When gaseous SF6 (name: sulfur hexafluoride) is calculated with ωB97M-V//ωB97X-D3(BJ) (remark: unsure, as CCSD(T) disagrees; may be wrong, to judge by measurements), the adiabatic electron affinity (AEA) is 1.45 eV. When the transition state of the gas-phase ligand exchange Ti(N(CH3)2)4 + Si2H6 → TiH(N(CH3)2)3 + CH3N(CH3)SiH2SiH3 (singlet path) is calculated with ωB97X-D3(BJ), the interatomic distance R(Si-N) of the incipient bond is 1.92 Å and the Mayer's bond order for the nascent silicon-nitrogen bond is 0.65. When the gas-phase reaction SnCl3(OEt) → SnHCl3 + MeCHO is calculated with ωB97M(2)//PBE0-D3(BJ) (remark: not checked against measurements), the reaction enthalpy change, ΔH_rxn (298 K) is 84.9 kJ/mol. When an O atom (neighbours Ga at 1.96 Å (which has 5 O), Zn at 1.97 Å (4 O), Zn at 1.98 Å (5 O), Zn at 2.06 Å (4 O); 3.55 Å from the defect) at an O vacancy (charge 0; the missing O was bonded to 1 In, 1 Ga and 2 Zn; nearest metals Ga at 1.4 Å, Zn at 1.4 Å, In at 2.5 Å, Zn at 2.7 Å and Zn at 3.4 Å) in amorphous oxide with a metal composition of In:Ga:Zn = 1:3:2 (1 eV broadening, energy scale calibrated to ZnO's measured peak) is calculated with LAK with a full core hole on r2SCAN geometries (remark: not checked against measurements; a learned potential made the glass), the X-ray absorption cross-section σ at O K-edge peak 1 of 2 is 0.99 Mb and the maximum cross-section σ_max of O K-edge absorption peak 2 of 2 is 0.78 Mb. We ran HSE06 on r2SCAN geometries on an In atom (bonded to 6 O; 3.78 Å from the defect) at an O vacancy holding two H (charge +2; as one H on metal and a hydroxyl; the missing O was bonded to 1 In and 2 Ga; nearest metals In at 2.0 Å, Ga at 2.2 Å, Ga at 2.2 Å, Ga at 3.2 Å and In at 3.3 Å) in amorphous In-Ga mixed oxide with a molar In-to-Ga ratio of 1:1 (remark: such values missed their lab check, which had only other elements; a learned potential made the glass; the structure isn't a minimum in HSE06) and found that its ¹¹⁵In NMR quadrupolar coupling parameter C_Q is 147 MHz. When wurtzite GaN with Sc on 41.7% of the cation sites ((0001) film at -2% biaxial strain, one quasi-random Ga28Sc20N48 cell, lowest unconstrained path found for polarization reversal in 48 formula units) is calculated with HSE06 on r2SCAN+rVV10 geometries (remark: not checked against measurements), the switching barrier Eb is 67.7 meV per formula unit. When CHNC adsorbed on the Mo(111) surface is calculated with optB88-vdW//rev-vdW-DF2 (remark: the same calculation in rev-vdW-DF2 missed its lab check), the energy of formation from CH4(g), NH3(g) and H2(g) is 2.21 eV. We ran r2SCAN with HSE06 band edges on interstitial Cr (Cr_i) in 4H-SiC (remark: a lower state may be missing; less sure for a partly filled d or f shell; the host's gap may be too narrow) and found that its (2+/+) thermodynamic transition level above the valence band edge is 1.20 eV, its (2+/+) thermodynamic transition level below the conduction band edge is 1.93 eV, its (+/0) thermodynamic transition level above the valence band edge is 2.38 eV and its (+/0) thermodynamic transition level below the conduction band edge is 0.75 eV.